| formula | symmetry | functional | result |
|---|---|---|---|
| Na<sub>2</sub>SrGeS<sub>4</sub> | R3c | DFT-r2SCAN | quadrupole coupling size (Ge) 8.84 MHz; highest NQR line (Ge) 1.46 MHz |
| TiMoSb<sub>4</sub> | Cm | DFT-r2SCAN | elastic constant (C44) 91.1 GPa; elastic constant (C55) 65.3 GPa; elastic constant (C66) 62.0 GPa; elastic constant (C15) 6.7 GPa; elastic constant (C25) 13.7 GPa; elastic constant (C35) -13.0 GPa |
| C<sub>4</sub>H<sub>4</sub>O<sub>2</sub> | P2<sub>1</sub> | r2SCAN+rVV10 | electron density of states mass 2.0 m_e; effective density of conduction states at 300 K 7.2e+19 per cm³; distance to the next conduction band 0.25 eV; hole mass 3.6 m_e; hole density of states mass 7.0 m_e; effective density of valence states at 300 K 4.7e+20 per cm³ |
| MgPd<sub>5</sub>Si<sub>2</sub> | Immm | DFT-r2SCAN | states at the Fermi level 0.31 per eV per atom |
| Mg<sub>4</sub>RhPt<sub>2</sub>Au | R-3m | DFT-r2SCAN | energy of formation -0.72 eV/atom |
| CaPd<sub>4</sub>Si<sub>12</sub> | Im-3 | DFT-r2SCAN | field gradient Vzz (Ca) 0.00 ×10²¹ V/m²; field gradient Vzz (Pd) 1.86 ×10²¹ V/m²; field gradient's asymmetry (Pd) 0.00; quadrupole coupling size (Pd) 29.7 MHz; highest NQR line (Pd) 8.90 MHz; field gradient Vzz (Si) -1.85 ×10²¹ V/m² |
| BaCeCuTe<sub>3</sub> | Cmcm | r2SCAN+rVV10 | mean Bader charge (Ba) 1.42 e; mean Bader charge (Ce) 1.67 e; mean Bader charge (Cu) 0.15 e; mean Bader charge (Te) -1.08 e |
| RbNpSn<sub>2</sub>Br<sub>8</sub> | P2/m | r2SCAN+U | site moments (Np) 3.78 μB |
| Ca3WO6 | R-3 | r2SCAN shifted to the HSE06 gap | refractive index at long wavelengths 1.95; electronic permittivity 3.79; refractive index at 589 nm 1.99; birefringence at long wavelengths 0.021; birefringence at 589 nm 0.022; Abbe number 28 |
| PdAuAl<sub>2</sub> | P4/mmm | DFT-r2SCAN | mean Bader charge (Pd) -1.81 e; mean Bader charge (Au) -1.81 e; mean Bader charge (Al) 1.81 e |
| WCrIr<sub>6</sub> | P4/mmm | DFT-r2SCAN | permittivity at 633 nm (ε1) 9.5; permittivity at 633 nm (ε2) 39 |
| Y<sub>2</sub>MgCo<sub>2</sub> | Immm | DFT-r2SCAN | mean Bader basin volume (Y) 17.6 Å³; mean Bader basin volume (Mg) 8.9 Å³; mean Bader basin volume (Co) 28.5 Å³ |
| Pd<sub>6</sub>AgZn | P4/mmm | DFT-r2SCAN | volume 15.0 Å³/atom |
| CaMg<sub>6</sub>Zn<sub>6</sub> | Immm | DFT-r2SCAN | elastic constant (C44) 32.8 GPa; elastic constant (C55) 37.3 GPa; elastic constant (C66) 36.9 GPa |
| NiPd2F9 | P321 | r2SCAN+U | site moments (Ni) 1.74 μB; site moments (Pd) -0.32 μB |
| CuP<sub>2</sub>Se | Pbca | r2SCAN+rVV10 | bulk over shear modulus 1.76; longitudinal sound speed 4.36 km/s; transverse sound speed 2.48 km/s; mean sound speed 2.75 km/s; Debye temperature 308 K; minimum lattice thermal conductivity 0.73 W/(m K) |
| Sr<sub>3</sub>AgBi<sub>3</sub> | C2/m | r2SCAN+rVV10 | energy of formation -0.82 eV/atom |
| NiAuAl<sub>2</sub> | P4/mmm | DFT-r2SCAN | mean Bader basin volume (Ni) 18.5 Å³; mean Bader basin volume (Au) 23.4 Å³; mean Bader basin volume (Al) 6.7 Å³ |
| La<sub>2</sub>In<sub>2</sub>Si | Cmcm | DFT-r2SCAN | mean Bader charge (La) 1.35 e; mean Bader charge (In) -0.66 e; mean Bader charge (Si) -1.38 e |
| Y<sub>3</sub>Mg<sub>3</sub>IrCuAl | P-6 | DFT-r2SCAN | mean Bader basin volume (Y) 17.5 Å³; mean Bader basin volume (Mg) 8.7 Å³; mean Bader basin volume (Ir) 39.8 Å³; mean Bader basin volume (Cu) 39.5 Å³; mean Bader basin volume (Al) 40.5 Å³ |
| YSc<sub>5</sub>Zn<sub>4</sub> | P4/mmm | DFT-r2SCAN | width of hyperbolic range 0.00 eV; mean interband ε2 from 800 to 2500 nm 25 |
| Pd<sub>5</sub>PtCu<sub>6</sub> | C2/m | DFT-r2SCAN | states at the Fermi level per eV per atom of its element (Pd 4d) 0.56; states at the Fermi level per eV per atom of its element (Pt 5d) 0.67; states at the Fermi level per eV per atom of its element (Cu 3d) 0.097 |
| HfPt<sub>3</sub>Zn<sub>2</sub> | P-3m1 | DFT-r2SCAN | nearest neighbours (Pt–Zn) 2.55 Å; nearest neighbours (Hf–Pt) 2.74 Å |
| NbCuZnAl | Pmmm | DFT-r2SCAN | quadrupole coupling size (Cu) 25.5 MHz; highest NQR line (Cu) 12.9 MHz; field gradient Vzz (Zn) 5.66 ×10²¹ V/m²; field gradient's asymmetry (Zn) 0.00; quadrupole coupling size (Zn) 16.7 MHz; highest NQR line (Zn) 5.01 MHz |
| Ga<sub>3</sub>Al<sub>5</sub> | Cmmm | DFT-r2SCAN | shear modulus 16.0 GPa; Young's modulus 45.1 GPa; Poisson ratio 0.40; density 4.37 g/cm³; hydrostatic bulk modulus 78.2 GPa; universal anisotropy index 0.80 |
| AmBrF | P4/nmm | r2SCAN shifted to the HSE06 gap | refractive index at 589 nm (across c) 2.19; refractive index at 589 nm (along c) 2.11 |
| LaNiZnGa<sub>2</sub> | Imm2 | DFT-r2SCAN | electrons per atom (filled shells, Zn 3d) 9.9; band centre from the Fermi level (filled shells, Zn 3d) -7.23 eV; electrons per atom (filled shells, Ga 4s) 1.2; band centre from the Fermi level (filled shells, Ga 4s) -6.35 eV; electrons per atom (filled shells, Ga 4p) 2.4; band centre from the Fermi level (filled shells, Ga 4p) -2.75 eV |
| Ni<sub>5</sub>SnAs | P4/mmm | DFT-r2SCAN | interband ε2 (0.5 eV) 57; interband ε2 (0.75 eV) 59; interband ε2 (1 eV) 47; interband ε2 (1.25 eV) 43; interband ε2 (1.5 eV) 26; interband ε2 (2 eV) 17 |
| Y<sub>6</sub>Zn<sub>5</sub>Al | Cmmm | DFT-r2SCAN | field gradient Vzz (Al) -0.36 ×10²¹ V/m²; field gradient's asymmetry (Al) 0.20; quadrupole coupling size (Al) 1.27 MHz; highest NQR line (Al) 0.378 MHz |
| Pt2Cu3Au2 | C2/m | DFT-r2SCAN | elastic constant (C11) 218 GPa; elastic constant (C12) 159 GPa; elastic constant (C13) 160 GPa; elastic constant (C22) 264 GPa; elastic constant (C23) 131 GPa; elastic constant (C33) 278 GPa |
| Zr2Fe2Co2GaAl | P-4m2 | DFT-r2SCAN | nearest neighbours (Co–Al) 2.63 Å; nearest neighbours (Zr–Co) 2.63 Å; nearest neighbours (Zr–Fe) 2.64 Å; nearest neighbours (Fe–Ga) 2.66 Å |
| Sc<sub>4</sub>TaCo<sub>5</sub> | P4/mmm | DFT-r2SCAN | volume 15.4 Å³/atom |